Relaxed structures from a DFT study of the aqueous cleavage of the Ge-O bond of GeH3-OH by acid hydrolysis with H3O⁺; 3 further explicit waters

They can include metastable forms and fragments. Learned potentials proposed many of the starting structures.

The reactants' complex (1 Ge, 13 H and 5 O atoms, charge +1, singlet), relaxed in B3LYP-D4 in a continuum of water:
19
pbc="F F F"
Ge 0.71 2.399 -0.17
O -0.244 1.17 -1.249
O -2.398 0.392 -0.175
O -1.478 -1.5 1.498
O 1.036 -0.987 -1.708
O 1.248 -1.669 0.932
H -0.325 3.5 0.047
H 1.886 2.771 -1.069
H 1.09 1.615 1.088
H -1.149 0.855 -0.841
H 1.763 -0.999 1.411
H -3.006 -0.032 -0.8
H 0.293 0.319 -1.483
H -1.586 -1.27 2.433
H -2.111 -0.326 0.456
H 1.215 -1.306 -0.788
H 1.906 -0.847 -2.113
H -0.505 -1.567 1.359
H 1.656 -2.517 1.171

The products' complex (1 Ge, 13 H and 5 O atoms, charge +1, singlet), relaxed in B3LYP-D4 in a continuum of water:
19
pbc="F F F"
Ge 0.324 2.271 1.347
O 0.962 -2.44 -0.399
O -1.677 0.503 -1.285
O 2.266 -0.119 -0.767
O 0.454 1.607 -0.419
O -1.618 -1.695 0.342
H -0.027 1.058 2.21
H 1.722 2.84 1.578
H -0.792 3.305 1.217
H 1.342 -2.996 0.299
H -2.471 1.038 -1.128
H 0.05 -2.228 -0.091
H -1.77 -0.293 -0.705
H 2.601 -0.114 -1.678
H 1.825 -1.006 -0.646
H 1.213 0.91 -0.578
H -0.421 1.196 -0.781
H -2.291 -2.382 0.205
H -1.694 -1.453 1.28

An intermediate (1 Ge, 13 H and 5 O atoms, charge +1, singlet), relaxed in B3LYP-D4 in a continuum of water:
19
pbc="F F F"
Ge 0.814 -0.343 1.37
O -0.855 -1.51 2.022
O 2.351 0.989 0.705
O -0.976 0.273 -1.815
O -2.572 -1.073 0.078
O 1.187 2.028 -1.415
H 0.981 -1.211 0.129
H 1.599 -0.688 2.628
H -0.125 0.854 1.354
H -0.674 -2.462 2.098
H 3.189 0.55 0.482
H -1.575 -1.408 1.323
H 2.015 1.417 -0.144
H -1.563 0.659 -2.486
H -0.561 -0.481 -2.265
H -2.053 -0.557 -0.582
H -3.302 -0.491 0.341
H 0.422 1.429 -1.583
H 1.698 2.025 -2.239
